Simulation summary

Within DFT-PBE, ordered Sn₁.₅Ge₀.₅Pb (space group Imm2) is found to have a DOS within ~0.2 eV of EF of 0.199 states/eV per atom, a G_VRH of 17.05 GPa and a Hill Young's modulus EH of 43.49 GPa.

Mn3Pd (space group Pmm2) was studied in DFT (LDA), where its DOS within ~0.2 eV of EF equals 1.257 states/eV per atom and its mean Fermi velocity ⟨vF⟩ equals 2.313 10⁵ m/s.

PtNi₃SiGe₃ (space group Pm) ((001) biaxial strain, ε = +0.8%) was studied in DFT-PBEsol, where its DOS within ~0.2 eV of EF equals 0.305 states/eV per atom, its E_strained − E_unstrained equals 1.279 meV atom⁻¹ and its average in-plane normal stress (+ tensile, − compressive) equals 1.992 GPa.

TaWMo2P4 (space group Pmm2) was studied in DFT-r2SCAN, where its DOS within ~0.2 eV of EF equals 0.414 states/eV per atom.

Within AM05, ordered Nb₀.₅Ta₀.₅Co₂ (space group F-43m) is found to have a DOS within ~0.2 eV of EF of 1.540 states/eV per atom.

Li₂Pt (space group P6/mmm) (in the unit cell of Li₂Zn) was studied in DFT-PBEsol, where its DOS within ~0.2 eV of EF equals 0.335 states/eV per atom, its mean Fermi velocity ⟨vF⟩ equals 6.354 10⁵ m/s, its G_VRH equals 20.80 GPa, its Hill Young's modulus EH equals 55.06 GPa, its elastic stiffness coefficient c11 equals 67.63 GPa and its elastic stiffness coefficient c12 equals 22.87 GPa.

Within r2SCAN+rVV10, Ti₂OTeCl₂ (space group Pmm2) is found to have a DOS within ~0.2 eV of EF of 0.550 states/eV per atom.

Li₃MoI₆ (space group Fm-3m) (pressure: 15 GPa) was studied in r2SCAN+rVV10, where its DOS within ~0.2 eV of EF equals 0.534 states/eV per atom.